{"formula": "monoclinic strontium tellurite", "sg": "P21/c, monoclinic", "case": "substitutional Se on the Te site (Se_Te), 1 in 8", "xc": "HSE06", "substitution energy E_sub [eV]": 0.16}
{"formula": "trigonal RuRhCo", "sg": "P3m1, trigonal", "case": "neutral Rh-on-Ru antisite defect (Rh_Ru), 27-atom cell, from the pure elements", "xc": "PBEsol", "ΔE_f [eV]": -0.21}
{"formula": "monoclinic Ni3GeSi2", "sg": "P21/m, monoclinic", "xc": "PBEsol", "lowest zone-center optical phonon frequency (negative if imaginary) [1/cm]": 111.0}
{"formula": "rhombohedral Na2PbMnBr6", "sg": "R3, rhombohedral", "case": "neutral vacant Na site (Va_Na) (site 2 of 2), 30-atom cell", "xc": "r2SCAN", "mean outward displacement of first-shell atoms from the defect site [Å]": 0.072, "largest displacement of a host atom [Å]": 0.135}
{"formula": "tetragonal Cu2Sn", "sg": "P4/nmm, tetragonal", "xc": "mBEEF", "remark": "doubtful", "electronic DOS in a window of about ±0.4 eV centered on the Fermi energy [states/eV per atom]": 0.305}
{"formula": "VOF3", "case": "neutral O vacancy in a sheet, 40-atom cell", "xc": "HISS", "remark": "doubtful", "calculated widest gap in the density of states around E_F [eV]": 3.208}
{"formula": "orthorhombic SrLaAuSTe2", "sg": "Cmcm, orthorhombic", "xc": "HSE06", "a-axis length [Å]": 4.404, "b [Å]": 14.62, "length of lattice vector c [Å]": 10.89, "volumetric mass density [g cm⁻³]": 6.732, "mean distance to the closest neighbouring atom [Å]": 2.802, "shortest interatomic distance [Å]": 2.636}
{"formula": "hexagonal gallium monosulfide", "xc": "r2SCAN+D3(BJ)", "a-axis length [Å]": 3.577, "length of lattice vector c [Å]": 15.47, "experiment": "a = 3.59, c = 15.44 Å (α, hexagonal)"}
{"formula": "monoclinic Pd2Au3In2 (100) surface", "sg": "C2/m, monoclinic", "case": "8.6 Å film", "xc": "r2SCAN", "remark": "doubtful", "electronic DOS in a window of about ±0.2 eV centered on the Fermi energy [states/eV per atom]": 0.388}
{"formula": "orthorhombic LaRh2Zn5", "sg": "Immm, orthorhombic", "case": "substitutional Ag on the Zn site (Ag_Zn) (9-fold site), 1 in 20", "xc": "HISS", "electronic DOS in a window of about ±0.4 eV centered on the Fermi energy [states/eV per atom]": 0.357}
{"formula": "L10 VIr", "case": "substitutional Pt on the vanadium site (Pt_V), 1 in 16", "xc": "PBEsol+DMFT", "largest lasting magnetic moment of any d shell in the paramagnetic regime [Bohr magnetons]": 0.620, "max. instantaneous d moment [Bohr magnetons]": 1.901}
{"formula": "hexagonal Y10Sn3As3", "sg": "P-62m, hexagonal", "case": "neutral Sn-on-As antisite defect (Sn_As), 32-atom cell, from the pure elements", "xc": "HSE06", "remark": "doubtful: it includes the strain energy of another functional's geometry", "ΔE_f [eV]": 0.78}
{"formula": "B33 HfPt", "sg": "Cmcm, orthorhombic", "case": "neutral vacant Hf site (Va_Hf), 24-atom cell", "xc": "HSE06", "electronic DOS in a window of about ±0.4 eV centered on the Fermi energy [states/eV per atom]": 0.453}
{"formula": "SiSe2", "sg": "P-4m2", "case": "sheet, 2 layers", "xc": "SCAN+rVV10", "E_vac − E_VBM [eV]": 5.10}
{"formula": "cubic BeCu3S4", "sg": "P-43m, cubic", "xc": "HSE06", "calculated energy gap [eV]": 0.00}
{"formula": "tetragonal RuCuAl4", "sg": "I4/mmm, tetragonal", "case": "neutral Al-on-Ru antisite defect (Al_Ru), 24-atom cell", "xc": "r2SCAN+rVV10", "electronic DOS in a window of about ±0.4 eV centered on the Fermi energy [states/eV per atom]": 0.360}
{"formula": "orthorhombic Sc5BiTe4", "sg": "Immm, orthorhombic", "case": "neutral N interstitial (N_i), 30-atom cell, from the pure elements", "xc": "r2SCAN+SOC", "remark": "doubtful: it includes the strain energy of another functional's geometry", "ΔE_f [eV]": -1.95}
{"formula": "orthorhombic SrCuMnSe3 (110) surface", "sg": "Cmcm, orthorhombic", "case": "11.2 Å film", "xc": "r2SCAN", "surface energy σ [J/m^2]": 0.44}
{"formula": "tetragonal PdCr2Te4", "sg": "I41/amd, tetragonal", "xc": "mTASK", "electronic DOS in a window of about ±0.4 eV centered on the Fermi energy [states/eV per atom]": 0.476, "degree of spin polarisation around E_F [%]": -26.54, "largest single-site spin moment (m_max) [Bohr magnetons]": 3.687}
{"formula": "MgSnIn4S8", "sg": "R3m", "case": "Tl substituting for In (4-fold site), 1 in 8", "xc": "LDA", "electronic DOS in a window of about ±0.4 eV centered on the Fermi energy [states/eV per atom]": 0.175}
{"formula": "monoclinic Sc2PtSn", "sg": "P21/m, monoclinic", "xc": "HSE06", "calculated energy gap [eV]": 0.00}
{"formula": "hexagonal Ti5Sn3", "sg": "P63/mcm, hexagonal", "case": "substitutional Si on the Ti site (Si_Ti) (8-fold site), 1 in 20", "xc": "rSCAN", "electronic DOS in a window of about ±0.4 eV centered on the Fermi energy [states/eV per atom]": 0.838}
{"formula": "tetragonal Ti2Pd9Al", "sg": "P4/mmm, tetragonal", "case": "substitutional Zn on the Al site (Zn_Al), 1 in 4", "xc": "BEEF-vdW", "electronic DOS in a window of about ±0.4 eV centered on the Fermi energy [states/eV per atom]": 0.502}
{"formula": "La5P4As", "case": "(001) film, about 11 Å thick ({110} on the underlying cubic axes)", "xc": "r2SCAN", "electronic DOS in a window of about ±0.2 eV centered on the Fermi energy [states/eV per atom]": 0.242}